DFT results

r2SCAN+rVV10 predicts that a C atom (in C16H40N4Ta, which has no bond to the surface; bonded to 2 H, N and C; one of 6 alike) of reacted Ta(NtBu)(NEt2)3 (turned into C16H40N4Ta (with H from the slab, with no bond to the surface)) on (0001)-oriented β-Si₃N₄ with surface concentrations of 6.0 × 10¹⁴ OH/cm² and 6.0 × 10¹⁴ NH/cm² (coverage 0.67 per nm²) (remark: the surface is metastable, as it has a lower form; other products may be lower) has a minimum C–H bond length of 1.09 angstrom, a longest C–H bond length of 1.10 angstrom, a C-N bond distance of 1.46 angstrom, a C-C bond distance of 1.53 angstrom and a height above the topmost non-hydrogen atom of the adsorbate-free surface of 4.1 angstrom.
r2SCAN+rVV10 gives a C atom (bonded to 3 H and N; one of 4 alike) of intact adsorbed Hf(NEtMe)4 on Mo(110), with half a layer of O in threefold hollows (2×1) (coverage 0.55 per nm²) (remark: at best metastable, as a reacted form is lower) a minimum C–H bond length of 1.09 angstrom, a longest C–H bond length of 1.10 angstrom, a C-N bond distance of 1.47 angstrom and a height above the topmost non-hydrogen atom of the adsorbate-free surface of 1.9 angstrom.